{"compound": "gaseous IrF3(NH2)", "system": "name: amidotrifluoroiridium", "method": "ωB97M-V//ωB97X-D3(BJ)", "remark": "spin-contaminated", "N(2p) character of the hole left by vertical ionisation [%]": 81, "Ir(5d) character of the hole left by vertical ionisation [%]": 16, "RMS radius of the vertically ionized orbital [Å]": 1.3}
{"compound": "gaseous Si(NMe2)3(OMe)", "system": "name: tris(dimethylamino)(methoxy)silane", "method": "ωB97M-V//ωB97X-D3(BJ)", "N(2p) character of the hole left by vertical ionisation [%]": 74, "H(1s) character of the hole left by vertical ionisation [%]": 18, "RMS radius of the vertically ionized orbital [Å]": 2.2}
{"compound": "gaseous AsH(NHMe)2", "system": "name: bis(methylamino)arsine", "method": "ωB97M-V//ωB97X-D3(BJ)", "N(2p) character of the hole left by vertical ionisation [%]": 83, "H(1s) character of the hole left by vertical ionisation [%]": 11, "RMS radius of the vertically ionized orbital [Å]": 2.0}
{"compound": "gaseous Hf(NH2)3(NMe2)", "system": "name: triamido(dimethylamido)hafnium", "method": "ωB97M-V//ωB97X-D3(BJ)", "N(2p) character of the hole left by vertical ionisation [%]": 70, "H(1s) character of the hole left by vertical ionisation [%]": 18, "Hf(5d) character of the hole left by vertical ionisation [%]": 7, "RMS radius of the vertically ionized orbital [Å]": 1.6}
{"compound": "gaseous YH(NHMe)2", "system": "name: hydridobis(methylamido)yttrium", "method": "ωB97M-V//ωB97X-D3(BJ)", "N(2p) character of the hole left by vertical ionisation [%]": 79, "H(1s) character of the hole left by vertical ionisation [%]": 10, "Y(4d) character of the hole left by vertical ionisation [%]": 6, "RMS radius of the vertically ionized orbital [Å]": 1.7}
{"compound": "gaseous HfCl3(NH2)", "system": "name: amidotrichlorohafnium", "method": "ωB97M-V//ωB97X-D3(BJ)", "N(2p) character of the hole left by vertical ionisation [%]": 78, "Cl(3p) character of the hole left by vertical ionisation [%]": 15, "Hf(5d) character of the hole left by vertical ionisation [%]": 6, "RMS radius of the vertically ionized orbital [Å]": 1.6}
{"compound": "gaseous TiCl3(NHtBu)", "system": "name: (tert-butylamido)trichlorotitanium", "method": "ωB97M-V//ωB97X-D3(BJ)", "N(2p) character of the hole left by vertical ionisation [%]": 59, "Cl(3p) character of the hole left by vertical ionisation [%]": 14, "C(2p) character of the hole left by vertical ionisation [%]": 12, "Ti(3d) character of the hole left by vertical ionisation [%]": 11, "RMS radius of the vertically ionized orbital [Å]": 1.8}
{"compound": "gaseous MgCl(NMe2)", "system": "name: chloro(dimethylamido)magnesium", "method": "ωB97M-V//ωB97X-D3(BJ)", "N(2p) character of the hole left by vertical ionisation [%]": 77, "H(1s) character of the hole left by vertical ionisation [%]": 18, "RMS radius of the vertically ionized orbital [Å]": 1.5}
{"compound": "gaseous Zn(NH2)2", "system": "name: diamidozinc", "method": "ωB97M-V//ωB97X-D3(BJ)", "N(2p) character of the hole left by vertical ionisation [%]": 94, "RMS radius of the vertically ionized orbital [Å]": 1.3}
{"compound": "gaseous HNsBu2", "system": "name: di-sec-butylamine", "method": "ωB97M-V//ωB97X-D3(BJ)", "N(2p) character of the hole left by vertical ionisation [%]": 70, "C(2p) character of the hole left by vertical ionisation [%]": 15, "H(1s) character of the hole left by vertical ionisation [%]": 8, "RMS radius of the vertically ionized orbital [Å]": 1.5}
{"compound": "gaseous Ti(NMe2)(OH)3", "system": "name: (dimethylamido)trihydroxotitanium", "method": "ωB97M-V//ωB97X-D3(BJ)", "N(2p) character of the hole left by vertical ionisation [%]": 64, "H(1s) character of the hole left by vertical ionisation [%]": 16, "Ti(3d) character of the hole left by vertical ionisation [%]": 10, "O(2p) character of the hole left by vertical ionisation [%]": 4, "RMS radius of the vertically ionized orbital [Å]": 1.6}
{"compound": "gaseous ScCl2(NHMe)", "system": "name: dichloro(methylamido)scandium", "method": "ωB97M-V//ωB97X-D3(BJ)", "N(2p) character of the hole left by vertical ionisation [%]": 73, "Sc(3d) character of the hole left by vertical ionisation [%]": 10, "H(1s) character of the hole left by vertical ionisation [%]": 10, "RMS radius of the vertically ionized orbital [Å]": 1.4}
{"compound": "gaseous Mg(NMe2)2", "system": "name: bis(dimethylamido)magnesium", "method": "ωB97M-V//ωB97X-D3(BJ)", "N(2p) character of the hole left by vertical ionisation [%]": 77, "H(1s) character of the hole left by vertical ionisation [%]": 19, "RMS radius of the vertically ionized orbital [Å]": 1.5}
{"compound": "gaseous WCl5(NEtMe)", "system": "name: pentachloro(ethylmethylamido)tungsten", "method": "ωB97M-V//ωB97X-D3(BJ)", "N(2p) character of the hole left by vertical ionisation [%]": 46, "Cl(3p) character of the hole left by vertical ionisation [%]": 27, "W(5d) character of the hole left by vertical ionisation [%]": 12, "H(1s) character of the hole left by vertical ionisation [%]": 8, "C(2p) character of the hole left by vertical ionisation [%]": 6, "RMS radius of the vertically ionized orbital [Å]": 2.1}
{"compound": "gaseous ZnH(hmds)", "system": "name: (bis(trimethylsilyl)amido)hydridozinc", "method": "ωB97M-V//ωB97X-D3(BJ)", "N(2p) character of the hole left by vertical ionisation [%]": 67, "C(2p) character of the hole left by vertical ionisation [%]": 23, "RMS radius of the vertically ionized orbital [Å]": 1.9}
{"compound": "gaseous Nb(NtBu)(NEt2)3", "system": "name: (tert-butylimido)tris(diethylamido)niobium (TBTDEN)", "method": "ωB97M-V//ωB97X-D3(BJ)", "N(2p) character of the hole left by vertical ionisation [%]": 78, "H(1s) character of the hole left by vertical ionisation [%]": 10, "C(2p) character of the hole left by vertical ionisation [%]": 8, "RMS radius of the vertically ionized orbital [Å]": 2.5}
{"compound": "gaseous YBr2(NH2)", "system": "name: amidodibromoyttrium", "method": "ωB97M-V//ωB97X-D3(BJ)", "N(2p) character of the hole left by vertical ionisation [%]": 88, "Y(4d) character of the hole left by vertical ionisation [%]": 9, "RMS radius of the vertically ionized orbital [Å]": 1.2}
{"compound": "gaseous BF3(NHMe2)", "system": "name: (dimethylamine)trifluoroboron", "method": "ωB97M-V//ωB97X-D3(BJ)", "N(2p) character of the hole left by vertical ionisation [%]": 38, "F(2p) character of the hole left by vertical ionisation [%]": 34, "H(1s) character of the hole left by vertical ionisation [%]": 13, "C(2p) character of the hole left by vertical ionisation [%]": 9, "RMS radius of the vertically ionized orbital [Å]": 1.8}
{"compound": "gaseous Hf(NCO)4", "system": "name: tetrakis(isocyanato)hafnium", "method": "ωB97M-V//ωB97X-D3(BJ)", "N(2p) character of the hole left by vertical ionisation [%]": 63, "O(2p) character of the hole left by vertical ionisation [%]": 33, "RMS radius of the vertically ionized orbital [Å]": 3.0}